DFT results

O-deficient site (V_O) with added N close to the a-SiO₂/a-InGaZnO₄ interface, 3.3 Å deep in a-InGaZnO₄, measured from interface 1 | HISS (remark: one site in one model; a metastable level in HSE06; the same calculation in HSE06 missed its lab check) | (0/-1) charge transition level above the VBM of amorphous InGaZnO₄ 2.29 eV
N_O + F near the interface of amorphous Al₂O₃ on amorphous InGaZnO₄, 6.5 Å deep in a-InGaZnO₄, measured from interface 1 | HISS (remark: one site in one model; the glass itself may hold the carrier; includes a wider rearrangement of the stack; the same calculation in HSE06 missed its lab check) | (0/-2) charge transition level above the VBM of amorphous InGaZnO₄ 2.98 eV